Q: What does HSE06 on r2SCAN geometries give for an O atom (bonded to 1 In and 2 Ga; 3.95 Å from the defect) at an O vacancy holding two H (charge 0; as two H on metals; the missing O was bonded to 1 Ga and 3 Zn; nearest metals Zn at 1.7 Å, Zn at 1.9 Å, Zn at 1.9 Å, Ga at 2.4 Å and In at 3.5 Å) in amorphous mixed oxide of indium, gallium and zinc in the atomic proportions 1:2:1 (remark: such values missed their lab check; a learned potential made the glass; includes a lasting rearrangement of the glass)?
A: The C_Q(¹⁷O) is 6.34 MHz.

Q: What does HSE give for silicon dangling bond backed by one germanium, one oxygen and one silicon atom near the interface of HfO2/SiO2 on Si0.75Ge0.25(001) strained to the silicon lattice (0.6 Å into the Si0.75Ge0.25 from interface 1, the upper (001) face of Si0.75Ge0.25 against SiO2, total charge 0, reaction: Si-H + H2O → Si-OH + H2) (remark: one path at one site in one model; the products have a lower arrangement; not checked against measurements)?
A: The energy of the reaction end point, taking the isolated charge-neutral passivated site plus H2O(g) as zero is 0.39 eV.

Q: What does r²SCAN give for V(N) in 2H-aluminum nitride (net spin 1 μB at charge +2 and 0 μB at charge +1) (remark: such energies were too low in their lab check)?
A: The vertical emission energy for recombination of a conduction band electron with the defect in charge state +2 is 3.30 eV and the E_opt (vertical), hole photoionization to the valence band from charge +2 is 1.61 eV.

Q: What does RPBE//rev-vdW-DF2 give for the elementary step SiH2I2* → SiH2I* + I* on the Si-terminated (011) surface of PtSi (axes b < a < c) (remark: not checked against measurements)?
A: The reaction energy relative to isolated adsorbed species, without coadsorbate interactions is -1.57 eV.